Computed values

| Compound | Symmetry | Method | ρ_calc [g/cm3] | Energy relative to competing phases [meV/atom] | E_coh [eV per atom] | Fermi-level density of states [per eV per atom] |
|---|---|---|---|---|---|---|
| MgRh2Pb2 | P-3m1 | DFT-r2SCAN | 10.57 | 75 | 3.89 | 0.46 |